Calculated properties

At the r2SCAN shifted to the HSE06 gap level, tetragonal cadmium oxide [P4_2/mnm] shows a refractive index at long wavelengths of 2.26, an electronic permittivity of 5.12, a refractive index at 589 nm of 2.13, a birefringence at long wavelengths of 0.184, a birefringence at 589 nm of 0.067 and an onset of direct absorption at 1 per μm of 1.12 eV. As measured, CdO (Fm-3m) has a refractive index of 2.49 (at 670.8 nm, 298 K) and an electronic permittivity of 5.4.
At the r2SCAN shifted to the HSE06 gap level, trigonal YSiBO5 [P3_121] shows a refractive index at long wavelengths of 1.75, an electronic permittivity of 3.07, a refractive index at 589 nm of 1.77, a birefringence at long wavelengths of 0.001, a birefringence at 589 nm of 0.002 and a Abbe number of 68.
According to r2SCAN+rVV10 shifted to the HSE06 gap, K2OsBr6 [C2/m] has a refractive index at long wavelengths of 2.10, an electronic permittivity of 4.43, a refractive index at 589 nm of 2.36, a birefringence at long wavelengths of 0.113, a birefringence at 589 nm of 0.257 and an onset of direct absorption at 1 per μm of 2.52 eV.
According to r2SCAN+U shifted to the HSE06 gap, monoclinic Tl2NiGeO6 [C2/m] has a refractive index at long wavelengths of 2.34, an electronic permittivity of 5.48, a refractive index at 589 nm of 2.58, a birefringence at long wavelengths of 0.171, a birefringence at 589 nm of 0.141 and an onset of direct absorption at 1 per μm of 2.09 eV.
At the r2SCAN+U+rVV10 shifted to the HSE06 gap level, Rb2MoBr5Cl [Fmm2] shows a refractive index at long wavelengths of 2.06, an electronic permittivity of 4.23, a refractive index at 589 nm of 2.11, a birefringence at long wavelengths of 0.181, a birefringence at 589 nm of 0.160 and an onset of direct absorption at 1 per μm of 1.48 eV.
At the r2SCAN shifted to the HSE06 gap level, orthorhombic calcium erbium sulfide [Pnma] shows a refractive index at long wavelengths of 2.36, an electronic permittivity of 5.55, a refractive index at 589 nm of 2.48, a birefringence at long wavelengths of 0.077, a birefringence at 589 nm of 0.097 and an onset of direct absorption at 1 per μm of 3.24 eV.
According to r2SCAN+U shifted to the HSE06 gap, monoclinic CsMn(PO4)2 [C2/m] has a refractive index at long wavelengths of 3.71, an electronic permittivity of 13.7, a refractive index at 589 nm of 1.87, a birefringence at long wavelengths of 2.946, a birefringence at 589 nm of 0.382 and an onset of direct absorption at 1 per μm of 0.29 eV.
According to r2SCAN+rVV10 shifted to the HSE06 gap, monoclinic C3H6BiI2NS2 [C2/c] has a refractive index at long wavelengths of 2.22, an electronic permittivity of 4.94, a refractive index at 589 nm of 2.38, a birefringence at long wavelengths of 0.025, a birefringence at 589 nm of 0.080 and a Abbe number of 9.5.
According to r2SCAN shifted to the HSE06 gap, trigonal YGaIrO6 [P-31c] has a refractive index at long wavelengths of 2.55, an electronic permittivity of 6.53, a refractive index at 589 nm of 3.59, a birefringence at long wavelengths of 0.266, a birefringence at 589 nm of 1.183 and an onset of direct absorption at 1 per μm of 1.99 eV.
At the r2SCAN shifted to the HSE06 gap level, trigonal Na4Se3S [P3m1] shows a refractive index at long wavelengths of 2.14, an electronic permittivity of 4.57, a refractive index at 589 nm of 2.27, a birefringence at long wavelengths of 0.534, a birefringence at 589 nm of 0.860 and an onset of direct absorption at 1 per μm of 1.61 eV.
According to r2SCAN shifted to the HSE06 gap, monoclinic MgSc2HfN4 [P2/m] has a refractive index at long wavelengths of 2.87, an electronic permittivity of 8.24, a refractive index at 589 nm of 3.53, a birefringence at long wavelengths of 0.046, a birefringence at 589 nm of 0.411 and an onset of direct absorption at 1 per μm of 1.91 eV.
According to r2SCAN shifted to the HSE06 gap + SOC, Tl2SrBe2F8 [C2] has a refractive index at long wavelengths of 1.69, an electronic permittivity of 2.85, a refractive index at 589 nm of 1.72, a birefringence at long wavelengths of 0.031, a birefringence at 589 nm of 0.039 and a Abbe number of 33.
At the r2SCAN+rVV10 shifted to the HSE06 gap level, rhombohedral KLiSr2Cl6 [R3] shows a refractive index at long wavelengths of 1.62, an electronic permittivity of 2.61, a refractive index at 589 nm of 1.63, a birefringence at long wavelengths of 0.009, a birefringence at 589 nm of 0.009 and a Abbe number of 48.
According to r2SCAN+rVV10 shifted to the HSE06 gap, C14H12ClNO [Pc] has a refractive index at long wavelengths of 1.90, an electronic permittivity of 3.59, a refractive index at 589 nm of 2.00, a birefringence at long wavelengths of 0.600, a birefringence at 589 nm of 0.773 and a Abbe number of 9.2.
At the r2SCAN+U shifted to the HSE06 gap level, Ag2NiSnF8 [P2/m] shows a refractive index at long wavelengths of 1.57, an electronic permittivity of 2.45, a refractive index at 589 nm of 1.59, a birefringence at long wavelengths of 0.042, a birefringence at 589 nm of 0.047 and a Abbe number of 35.
At the r2SCAN shifted to the HSE06 gap level, tetragonal KPdCl2F [P4/mmm] shows a refractive index at long wavelengths of 2.58, an electronic permittivity of 6.66, a refractive index at 589 nm of 3.47, a birefringence at long wavelengths of 0.636, a birefringence at 589 nm of 1.286 and an onset of direct absorption at 1 per μm of 2.41 eV.
According to r2SCAN+rVV10 shifted to the HSE06 gap, orthorhombic hexaborane [Cmc2_1] has a refractive index at long wavelengths of 1.72, an electronic permittivity of 2.95, a refractive index at 589 nm of 1.75, a birefringence at long wavelengths of 0.066, a birefringence at 589 nm of 0.078 and a Abbe number of 34.
According to r2SCAN+rVV10 shifted to the HSE06 gap, BaSe2 [C2/c] has a refractive index at long wavelengths of 2.51, an electronic permittivity of 6.32, a refractive index at 589 nm of 3.21, a birefringence at long wavelengths of 0.848, a birefringence at 589 nm of 1.903 and an onset of direct absorption at 1 per μm of 1.97 eV.
According to r2SCAN shifted to the HSE06 gap, orthorhombic Na2UMo2O10 [P2_12_12_1] has a refractive index at long wavelengths of 1.85, an electronic permittivity of 3.42, a refractive index at 589 nm of 1.89, a birefringence at long wavelengths of 0.008, a birefringence at 589 nm of 0.025 and a Abbe number of 27.
At the r2SCAN+U+rVV10 shifted to the HSE06 gap level, C2H12Fe2N2O10P2 [P21/c] shows a refractive index at long wavelengths of 1.73, an electronic permittivity of 2.98, a refractive index at 589 nm of 1.76, a birefringence at long wavelengths of 0.055, a birefringence at 589 nm of 0.065 and a Abbe number of 27.
According to r2SCAN+U+rVV10 shifted to the HSE06 gap, rhombohedral Na3Tl3MnCl8 [R-3m] has a refractive index at long wavelengths of 1.83, an electronic permittivity of 3.33, a refractive index at 589 nm of 1.87, a birefringence at long wavelengths of 0.070, a birefringence at 589 nm of 0.077 and a Abbe number of 26.
According to r2SCAN+rVV10 shifted to the HSE06 gap, monoclinic Tl2PaU2S6 [C2/m] has a refractive index at long wavelengths of 3.18, an electronic permittivity of 10.1, a refractive index at 589 nm of 2.17, a birefringence at long wavelengths of 0.965, a birefringence at 589 nm of 0.858 and an onset of direct absorption at 1 per μm of 1.11 eV.
At the r2SCAN+rVV10 shifted to the HSE06 gap level, C13H10N4O [P-1] shows a refractive index at long wavelengths of 1.96, an electronic permittivity of 3.83, a refractive index at 589 nm of 2.11, a birefringence at long wavelengths of 0.835, a birefringence at 589 nm of 1.114 and an onset of direct absorption at 1 per μm of 3.05 eV.
At the r2SCAN shifted to the HSE06 gap level, rhombohedral Rb2PbBe2F8 [R-3m] shows a refractive index at long wavelengths of 1.53, an electronic permittivity of 2.35, a refractive index at 589 nm of 1.55, a birefringence at long wavelengths of 0.009, a birefringence at 589 nm of 0.008 and a Abbe number of 64.
At the r2SCAN+rVV10 shifted to the HSE06 gap level, CsTc3Se4Br2 [P21/c] shows a refractive index at long wavelengths of 2.91, an electronic permittivity of 8.49, a refractive index at 589 nm of 3.25, a birefringence at long wavelengths of 0.246, a birefringence at 589 nm of 0.563 and an onset of direct absorption at 1 per μm of 1.78 eV.
According to r2SCAN shifted to the HSE06 gap, trigonal NaSbTeO6 [P-31c] has a refractive index at long wavelengths of 1.78, an electronic permittivity of 3.16, a refractive index at 589 nm of 1.81, a birefringence at long wavelengths of 0.082, a birefringence at 589 nm of 0.086 and a Abbe number of 42.
At the r2SCAN shifted to the HSE06 gap + SOC level, cubic Cs2TlGaF6 [Fm-3m] shows a refractive index at long wavelengths of 1.63, an electronic permittivity of 2.64, a refractive index at 589 nm of 1.65, a Abbe number of 44, an onset of direct absorption at 1 per μm of 6.13 eV and a calculated onset above band gap of 0.42 eV.
At the r2SCAN shifted to the HSE06 gap level, monoclinic LiAgF4 [C2/m] shows a refractive index at long wavelengths of 1.76, an electronic permittivity of 3.10, a refractive index at 589 nm of 1.83, a birefringence at long wavelengths of 0.480, a birefringence at 589 nm of 0.555 and a Abbe number of 14.
According to r2SCAN+rVV10 shifted to the HSE06 gap, monoclinic C13H9AgN4O3 [Cc] has a refractive index at long wavelengths of 1.94, an electronic permittivity of 3.77, a refractive index at 589 nm of 2.05, a birefringence at long wavelengths of 0.553, a birefringence at 589 nm of 0.675 and an onset of direct absorption at 1 per μm of 2.74 eV.
According to r2SCAN shifted to the HSE06 gap, monoclinic Ag6ClF5 [C2/m] has a refractive index at long wavelengths of 2.01, an electronic permittivity of 4.06, a refractive index at 589 nm of 2.11, a birefringence at long wavelengths of 0.012, a birefringence at 589 nm of 0.029 and an onset of direct absorption at 1 per μm of 2.77 eV.
At the r2SCAN+U shifted to the HSE06 gap level, orthorhombic CrAmO3 [Pnma] shows a refractive index at long wavelengths of 2.32, an electronic permittivity of 5.36, a refractive index at 589 nm of 2.45, a birefringence at long wavelengths of 0.082, a birefringence at 589 nm of 0.132 and a Abbe number of 8.6.
According to r2SCAN+rVV10 shifted to the HSE06 gap, SrEuCl4 [P4/mmm] has a refractive index at long wavelengths of 1.70, an electronic permittivity of 2.89, a refractive index at 589 nm of 1.72, a birefringence at long wavelengths of 0.002, a birefringence at 589 nm of 0.003 and a Abbe number of 40.